PtRhLa$_2$P$_2$ (space group P-6m2) by GGA-PBEsol => E$_{form}$ -1.35 eV/atom